Computed values

Within transition-state theory on r2SCAN+rVV10 (no better than guessing on published processes), the initial uptake of (benzene)(1,3-cyclohexadiene)ruthenium after the inhibitor aniline (100 Pa; a layer with a one-molecule gap in each cell wherever it stays) on clean Ru(0001) vs. methylated amorphous SiO2 as a proxy for SiOCH, with Si-CH3 and OH densities of 2.8 and 1.4 nm⁻² (precursor at 10 Pa) (remark: this method missed its lab check on sticking probabilities; first steps on ideal surfaces, not a film's selectivity; one patch of a glass that a learned potential made; the limits are for a further step that takes 1 s or no time; the slab may have a lower form; this approach missed its lab check on selectivity; uptake on Ru(0001) may be too high; uptake on SiOCH is rough) is found to have a lower limit of the common logarithm of the Ru(0001)-to-SiOCH uptake-rate ratio at 150 °C of 9.9, a lower limit of the common logarithm of the Ru(0001)-to-SiOCH uptake-rate ratio at 250 °C of 9.2, a lower limit of the common logarithm of the Ru(0001)-to-SiOCH uptake-rate ratio at 350 °C of 8.8, an upper bound of log_10(r_Ru(0001)/r_SiOCH), r = uptake rate, at 150 °C of 12.4, an upper bound of log_10(r_Ru(0001)/r_SiOCH), r = uptake rate, at 250 °C of 13.8 and an upper bound of log_10(r_Ru(0001)/r_SiOCH), r = uptake rate, at 350 °C of 14.7.